| Compound | Case | Method | Remark | Barrier height for polarization switching [meV per formula unit] |
|---|---|---|---|---|
| wurtzite Al0.75Sc0.25N with La on 8.33% of the cation sites | (0001) film at 0% biaxial strain, one quasi-random Al32Sc12La4N48 cell, lowest unconstrained path found for polarization reversal in 48 formula units | DFT (r2SCAN) | not checked against measurements | 58.8 |